First-principles data

compound, symmetry, theory, remark, energy of mixing from Li2NbVS4 and Li2TaVS4 in the P-6m2 structure [meV/atom]
Li4NbS8TaV2, Imm2, HSE06, doubtful: it includes the strain energy of another functional's geometry, -0.733